| Compound | Space group | System | Functional | Median free path (heat carriers) [nm] | Median speed (heat carriers) [km/s] | Median lifetime (heat carriers) [ps] |
|---|---|---|---|---|---|---|
| tetragonal AgCd₂InS₄ | No. 121 | at T = 300 K | r2SCAN+rVV10 | 27 | 1.7 | 15 |
| monoclinic Ba₂Co(BO₃)₂ | No. 12 | at T = 600 K | r2SCAN+U | 3.0 | 2.3 | 1.3 |
| orthorhombic CsDyZnSe₃ | No. 63 | at T = 600 K | r2SCAN+rVV10 | 6.9 | 1.5 | 4.8 |
| tetragonal HfTi₂Pt₄Sb₄ | No. 121 | at T = 300 K | r²SCAN | 120 | 2.1 | 48 |
| olivine-type CaMnSiO₄ | - | at T = 300 K | r2SCAN+U | 34 | 3.4 | 8.8 |
| orthorhombic Cd₄Te₃S | No. 31 | at T = 300 K | r2SCAN+rVV10 | 130 | 1.5 | 79 |
| monoclinic NaP₄N₇ | No. 15 | at T = 600 K | r²SCAN | 31 | 4.6 | 6.1 |
| CaGa4O7 | C2/c | at 300 K | r²SCAN | 42 | 2.7 | 13 |
| orthorhombic MgZn₂CrN₄ | No. 31 | at T = 600 K | r²SCAN | 93 | 3.5 | 25 |
| monoclinic CuBr₂ | No. 12 | at T = 300 K | r2SCAN+rVV10 | 17 | 2.4 | 7.1 |
| tetragonal BaSr₃Bi₂O | No. 107 | at T = 600 K | r2SCAN+rVV10 | 12 | 1.7 | 6.3 |
| triclinic Mg₂MnAsO₆ | No. 1 | at T = 300 K | r2SCAN+U | 46 | 4.5 | 8.8 |
| suredaite (PbSnS₃) | - | at T = 300 K | r2SCAN+rVV10 | 20 | 1.7 | 12 |
| monoclinic HfSnS₄ | No. 10 | at T = 600 K | r2SCAN+rVV10 | 22 | 2.7 | 10 |
| cubic MnInCr₄Se₈ | No. 216 | at T = 600 K | r²SCAN | 37 | 2.2 | 15 |
| monoclinic Na₂CeCdO₄ | No. 10 | at T = 300 K | r²SCAN | 15 | 2.8 | 4.8 |
| Cu3TaSe2S2 | Cmm2 | at 300 K | r²SCAN | 79 | 1.9 | 37 |
| quartz-type AlAsO₄ | - | at T = 600 K | r²SCAN | 11 | 2.9 | 4.4 |
| monoclinic VO₂F | No. 9 | at T = 600 K | r²SCAN | 2.0 | 3.2 | 0.71 |
| Ca2Sn3O8 | C2/m | at 600 K | r²SCAN | 29 | 3.2 | 7.7 |
| orthorhombic Nb₂Co₇ | No. 69 | at T = 600 K | r²SCAN | 8.6 | 2.4 | 3.7 |
| Ba2AlNbO6 | Fm-3m | at 600 K | r²SCAN | 18 | 3.6 | 4.1 |
| B-type Gd₂O₃ | - | at T = 300 K | r²SCAN | 18 | 2.7 | 6.5 |
| orthorhombic MnSbSe₂Br | No. 62 | at T = 300 K | r2SCAN+rVV10 | 15 | 1.7 | 9.5 |
| hexagonal NaNd₃GeS₇ | No. 173 | at T = 600 K | r²SCAN | 20 | 2.6 | 6.6 |
| wolframite-type GaTaO4 | P2/c | at 300 K | r²SCAN | 41 | 3.0 | 12 |
| orthorhombic Cs₂Ni₃Se₄ | No. 69 | at T = 300 K | r2SCAN+rVV10 | 19 | 1.6 | 11 |
| Ba2SrGa2As4 | C2/m | at 600 K | r2SCAN+rVV10 | 9.9 | 1.9 | 4.8 |
| cubic CoInCr₄Se₈ | No. 216 | at T = 600 K | r²SCAN | 14 | 2.2 | 4.3 |
| cubic ZnIr₂S₄ | No. 227 | at T = 600 K | r²SCAN | 87 | 2.7 | 32 |
| rhombohedral RbLuSe₂ | No. 166 | at T = 600 K | r2SCAN+rVV10 | 9.3 | 1.7 | 5.3 |
| hexagonal SrCuSb | No. 194 | at T = 600 K | r2SCAN+rVV10 | 13 | 2.2 | 6.4 |